DFT results

(100)-oriented Sr₈Al₇ surface (P2₁3, #198), outermost layer Sr, subsurface Sr and 2 Sr
functional: r2SCAN
specific surface energy: 0.59 J/m2

ordered Mg₀.₅Cd₀.₅Te (R3m, #160)
functional: r²SCAN+rVV10
minimum magnesium–tellurium bond distance d_min: 2.79 Å
minimum cadmium–tellurium bond distance d_min: 2.82 Å